First-principles data

When the gas-phase reaction Sc(Me-amd)3 → Sc(Me-amd)2(CH3) + CH3NCNCH3 (Me-amd: N,N'-dimethylacetamidinate) is calculated with optB88-vdW//PBE0-D3(BJ) (remark: the same calculation in ωB97M-V missed its lab check on main-group barriers; the saddle lies below the separated products; a bond opens before this saddle, over an unknown barrier), the enthalpy barrier at 298 K for one step is 218.2 kJ mol⁻¹.